First-principles data

Calculations on one CO2 molecule in amorphous SiO2 of low density (at one cell's bottleneck, centred 3.01 Å from the nearest atom of the undisturbed glass, closest contact C to O 3.00 Å) with transition-state theory on r2SCAN+rVV10 (remark: not checked against measurements; the glass is a bond-switching model; what the saddle joins is unconfirmed; a lower path may be missing; the top is approximate, as no saddle converged; uncertain by an order of magnitude or more; a real film may be far more permeable) yield a log10 P at 200 °C for that cell (dilute-gas permeability P in mol/(m·s·Pa)) of -11.5, a log10 P at 400 °C for that cell (dilute-gas permeability P in mol/(m·s·Pa)) of -12.2 and a log10 P at 900 °C for that cell (dilute-gas permeability P in mol/(m·s·Pa)) of -12.8. With transition-state theory on rev-vdW-DF2 on r2SCAN+rVV10 geometries, we obtain for one Xe atom in amorphous silicon oxycarbide with 9% C and no H (modelled as Si42C10O64) (remark: not checked against measurements; the glass is a bond-switching model; uncertain by an order of magnitude or more; a real film may be far more permeable; in some cells the top is approximate, as no saddle converged) a median log10 gas permeability over 5 cells (mol·m⁻¹·s⁻¹·Pa⁻¹, dilute limit, 200 °C) of -37.5, a median log10 gas permeability over 5 cells (mol·m⁻¹·s⁻¹·Pa⁻¹, dilute limit, 400 °C) of -30.6 and a median log10 gas permeability over 5 cells (mol·m⁻¹·s⁻¹·Pa⁻¹, dilute limit, 900 °C) of -23.6. Calculations on one HCl molecule in hydrogenated amorphous carbon (a-C:H, 36 at.% H, C96H54 cell) with transition-state theory on rev-vdW-DF2 on r2SCAN+rVV10 geometries (remark: not checked against measurements; the glass is a bond-switching model; for the intact gas, which may also react with the glass; uncertain by an order of magnitude or more; a real film may be far more permeable; in some cells a lower path may be missing) yield a median log10 gas permeability over 5 cells (mol·m⁻¹·s⁻¹·Pa⁻¹, dilute limit, 200 °C) of -39.5 and a median log10 gas permeability over 5 cells (mol·m⁻¹·s⁻¹·Pa⁻¹, dilute limit, 400 °C) of -32.2. Calculations on one CO molecule in amorphous SiBCN with 8 at.% H (Si28B24N54C8H10 model) (at the bottleneck of one simulation cell, in a ring of 4 Si, 4 B, 2 C and 6 N atoms, centered 1.84 Å from the nearest atom of the unperturbed glass, shortest contact O–H 1.88 Å) with transition-state theory on r2SCAN+rVV10 (remark: not checked against measurements; the glass is a bond-switching model; may hold only below about 10^4 Pa; for the intact gas, which may also react with the glass; uncertain by an order of magnitude or more; a real film may be far more permeable) yield a log10 P at 25 °C for that cell (dilute-gas permeability P in mol/(m·s·Pa)) of -31.6. With transition-state theory on r2SCAN+rVV10, we obtain for one CO2 molecule in organosilicate glass (SiCOH) with CH2 as a quarter of its bridges (modelled as Si32C16O48H32) (remark: not checked against measurements; the glass is a bond-switching model; may hold only below about 10^4 Pa; uncertain by an order of magnitude or more; a real film may be far more permeable; in some cells a lower path may be missing) a median log10 gas permeability over 5 cells (mol·m⁻¹·s⁻¹·Pa⁻¹, dilute limit, 25 °C) of -21.9. With transition-state theory on PBE0-D3(BJ) on r2SCAN+rVV10 geometries, we obtain for one Kr atom in porous organosilica glass (SiCOH) with Me/Si = 2/3 (simulation cell: Si27C18O45H54) (remark: not checked against measurements; the glass is a bond-switching model; uncertain by an order of magnitude or more; a real film may be far more permeable; in some cells what the saddle joins is unconfirmed, or a lower path may be missing, or the top is approximate, as no saddle converged) a median log10 gas permeability over 5 cells (mol·m⁻¹·s⁻¹·Pa⁻¹, dilute limit, 25 °C) of -11.4, a median log10 gas permeability over 5 cells (mol·m⁻¹·s⁻¹·Pa⁻¹, dilute limit, 200 °C) of -12.1 and a median log10 gas permeability over 5 cells (mol·m⁻¹·s⁻¹·Pa⁻¹, dilute limit, 400 °C) of -12.4. With transition-state theory on r2SCAN+rVV10, we obtain for one Ne atom in amorphous SiC:H dielectric whose H atomic fraction is 42% (represented by Si40C44H60) (diffusion bottleneck in one simulation cell, ring of 12 Si + 12 C, center 1.52 Å from the nearest unperturbed host atom, closest contact d(Ne–H) = 1.95 Å) (remark: not checked against measurements; the glass is a bond-switching model; uncertain by an order of magnitude or more; a real film may be far more permeable) a log10 P at 25 °C for that cell (dilute-gas permeability P in mol/(m·s·Pa)) of -30.9, a log10 P at 200 °C for that cell (dilute-gas permeability P in mol/(m·s·Pa)) of -24.7 and a log10 P at 400 °C for that cell (dilute-gas permeability P in mol/(m·s·Pa)) of -21.5. Calculations on one NH3 molecule in P-doped amorphous SiO2 (PSG) with eight Si atoms for every P atom (simulation cell Si32P4O74) with transition-state theory on PBE0-D3(BJ) on r2SCAN+rVV10 geometries (remark: not checked against measurements; the glass is a bond-switching model; uncertain by an order of magnitude or more; a real film may be far more permeable; in some cells a lower path may be missing) yield a median log10 gas permeability over 5 cells (mol·m⁻¹·s⁻¹·Pa⁻¹, dilute limit, 200 °C) of -18.5, a median log10 gas permeability over 5 cells (mol·m⁻¹·s⁻¹·Pa⁻¹, dilute limit, 400 °C) of -17.8 and a median log10 gas permeability over 5 cells (mol·m⁻¹·s⁻¹·Pa⁻¹, dilute limit, 900 °C) of -16.9. With transition-state theory on r2SCAN on r2SCAN+rVV10 geometries, we obtain for one triplet O2 molecule in SiO2 glass with six Si atoms per OH group (represented by Si36O75H6) (remark: not checked against measurements; the glass is a bond-switching model; the search can miss sites where the gas takes an electron or reacts; uncertain by an order of magnitude or more; a real film may be far more permeable) a median log10 gas permeability over 5 cells (mol·m⁻¹·s⁻¹·Pa⁻¹, dilute limit, 25 °C) of -31.0, a median log10 gas permeability over 5 cells (mol·m⁻¹·s⁻¹·Pa⁻¹, dilute limit, 200 °C) of -24.9 and a median log10 gas permeability over 5 cells (mol·m⁻¹·s⁻¹·Pa⁻¹, dilute limit, 400 °C) of -21.7. Calculations on one triplet O2 molecule in amorphous SiOCN with 11 at.% H (Si40O40N18C10H14 model) with transition-state theory on r2SCAN+rVV10 (remark: not checked against measurements; the glass is a bond-switching model; the search can miss sites where the gas takes an electron or reacts; uncertain by an order of magnitude or more; a real film may be far more permeable; in some cells the barrier is only a lower bound for its path) yield a median log10 gas permeability over 5 cells (mol·m⁻¹·s⁻¹·Pa⁻¹, dilute limit, 25 °C) of -23.5, a median log10 gas permeability over 5 cells (mol·m⁻¹·s⁻¹·Pa⁻¹, dilute limit, 200 °C) of -20.3 and a median log10 gas permeability over 5 cells (mol·m⁻¹·s⁻¹·Pa⁻¹, dilute limit, 400 °C) of -18.6. With transition-state theory on r2SCAN+rVV10, we obtain for one CO2 molecule in BPSG (Si28B6P4O75 model, Si:B:P = 14:3:2) (at the diffusion bottleneck of one supercell, ring containing 8 Si, 1 B, 2 P and 11 O, centred 1.85 Å from the nearest atom of the undistorted network, closest approach C···O 2.52 Å) (remark: not checked against measurements; the glass is a bond-switching model; uncertain by an order of magnitude or more; a real film may be far more permeable) a log10 P at 200 °C for that cell (dilute-gas permeability P in mol/(m·s·Pa)) of -19.4, a log10 P at 400 °C for that cell (dilute-gas permeability P in mol/(m·s·Pa)) of -18.1 and a log10 P at 900 °C for that cell (dilute-gas permeability P in mol/(m·s·Pa)) of -16.8. Calculations on one H2O molecule in amorphous Ta2O5 (at one cell's bottleneck, centred 1.58 Å from the nearest atom of the undisturbed glass, closest contact H to O 1.45 Å) with transition-state theory on r2SCAN+rVV10 (remark: not checked against measurements; a learned potential made the glass; bonds of the glass change; may hold only below about 10^-4 Pa; for the intact gas, which may also react with the glass; the gas reacts beyond the saddle; one of the path's saddles is unconfirmed, so the barrier may be too low; a lower path may be missing; uncertain by an order of magnitude or more; a real film may be far more permeable) yield a log10 P at 25 °C for that cell (dilute-gas permeability P in mol/(m·s·Pa)) of -42.9. With transition-state theory on r2SCAN+rVV10, we obtain for one triplet O2 molecule in F-doped silicon oxide (SiOF) with 7 at.% F (amorphous Si36F8O68 model) (at the limiting constriction of one model cell, a ring with 9 Si and 9 O, centered 1.72 Å from the closest atom of the gas-free glass, tightest contact O–F at 2.45 Å) (remark: not checked against measurements; the glass is a bond-switching model; the search can miss sites where the gas takes an electron or reacts; uncertain by an order of magnitude or more; a real film may be far more permeable) a log10 P at 25 °C for that cell (dilute-gas permeability P in mol/(m·s·Pa)) of -27.5, a log10 P at 200 °C for that cell (dilute-gas permeability P in mol/(m·s·Pa)) of -22.9, a log10 P at 400 °C for that cell (dilute-gas permeability P in mol/(m·s·Pa)) of -20.5 and a log10 P at 900 °C for that cell (dilute-gas permeability P in mol/(m·s·Pa)) of -17.9. Calculations on one triplet O2 molecule in methylated silica glass (SiCOH) with three Si atoms per methyl group (simulation cell Si30C10O55H30) with transition-state theory on r2SCAN+rVV10 (remark: not checked against measurements; the glass is a bond-switching model; the search can miss sites where the gas takes an electron or reacts; uncertain by an order of magnitude or more; a real film may be far more permeable; in some cells what the saddle joins is unconfirmed, or the top is approximate, as no saddle converged) yield a median log10 gas permeability over 5 cells (mol·m⁻¹·s⁻¹·Pa⁻¹, dilute limit, 25 °C) of -19.6, a median log10 gas permeability over 5 cells (mol·m⁻¹·s⁻¹·Pa⁻¹, dilute limit, 200 °C) of -17.7 and a median log10 gas permeability over 5 cells (mol·m⁻¹·s⁻¹·Pa⁻¹, dilute limit, 400 °C) of -16.7. Calculations on one HF molecule in Si4O5N2 in the amorphous state with transition-state theory on r2SCAN+rVV10 (remark: not checked against measurements; a learned potential made the glass; for the intact gas, which may also react with the glass; uncertain by an order of magnitude or more; a real film may be far more permeable; in some cells the gas reacts beyond the saddle, or one of the path's saddles is unconfirmed, so the barrier may be too low, or the top is approximate, as no saddle converged) yield a median log10 gas permeability over 5 cells (mol·m⁻¹·s⁻¹·Pa⁻¹, dilute limit, 200 °C) of -20.3, a median log10 gas permeability over 5 cells (mol·m⁻¹·s⁻¹·Pa⁻¹, dilute limit, 400 °C) of -18.7 and a median log10 gas permeability over 5 cells (mol·m⁻¹·s⁻¹·Pa⁻¹, dilute limit, 900 °C) of -17.0.